Simulation summary

HSE06 gives a hafnium-on-yttrium substitution (site 2 of 2) in Ga₄Zn₂Y₃ (space group C2/m) (site fraction 1/9) a substitution energy of 0.93 eV. r2SCAN+rVV10 gives a gallium-on-tin substitution (site 2 of 2) in Sn₃Ca₉O₂ (space group P-3m1) (site fraction 1/6) a substitution energy of 1.58 eV. LDA gives the (100) facet of CuAu₃ (space group I4/mmm) (7.9 Å thick film) a workfunction of 4.98 eV. PBEsol gives a platinum-on-palladium substitution in PdV₅ (space group C2/m) (site fraction 1/4) a D(E) averaged from about 0.4 eV below to about 0.4 eV above E_F of 1.008 states/eV per atom.